crystal  system  functional  remark  ¹¹⁵In C_Q [MHz]
melt-quenched amorphous InGaZnO4 (quench rate 3 K/ps)  In atom (bonded to 5 O; 2.86 Å from the defect) at interstitial H (charge -1; as H on metal; nearest metals Zn at 1.6 Å, Zn at 1.7 Å, Ga at 2.7 Å, In at 2.9 Å and In at 3.3 Å)  HSE06 on r2SCAN geometries  such values missed their lab check, which had only other elements; a learned potential made the glass; usually not the lowest form at this charge  322